Simulation summary

Calculations on a neutral N vacancy (next to 1 In and 5 Sc) in Sc2InN3 in I4/mmm (30-atom cell) with GGA-PBE yield an average outward displacement of the defect's nearest neighbors of 0.056 Å and a maximum displacement of a host atom from its unrelaxed position of 0.323 Å.
With r²SCAN, we obtain for the V_Ag^0 defect (site 5 of 8) in orthorhombic Ag12Sn3Sb in Pmm2 (32 atoms/cell) an average outward displacement of the defect's nearest neighbors of -0.035 Å and a maximum displacement of a host atom from its unrelaxed position of 0.081 Å.
Experimentally, undoped MgO (NaCl type, Fm-3m) has a band gap of 8.0 eV. With LAK, we obtain for a neutral H interstitial in MgO in Fm-3m (32-atom cell) a theoretical widest band gap in the vicinity of the Fermi level of 2.092 eV and a theoretical highest occupied to lowest unoccupied eigenvalue gap of 2.088 eV.
Calculations on triclinic Al2B12CN13 in P1 (mid pair) with DFT-LDA (remark: doubtful: it includes the strain energy of another functional's geometry) yield an E(pair) − E(isolated defects) of -0.824 eV.
With PET-OMat-S (machine-learned potential), we obtain for CdZn3SeS2Te in Pmm2 an energy of mixing ΔE_mix (reference states: CdZn3Se3Te and CdZn3S3Te, both in space group Pmm2) of 5.375 meV/atom.
With HSEsol, we obtain for the (11-20) surface of SiGe in P-3m1 (9.9 Å film, hydrogen-capped) an IP of 5.00 eV.
With DFT-LDA, we obtain for tetragonal CoNiSi4 (101) in P4/mmm (d_slab = 12.4 Å) an electronic DOS in a window of about ±0.2 eV centered on the Fermi energy of 0.270 states/eV per atom.
Calculations on the (001) surface of Ni3Al4 in C2/m (9.0 Å film) with vdW-DF-cx (remark: doubtful: it includes the strain energy of another functional's geometry) yield a surface energy per unit area of 1.85 J/m2.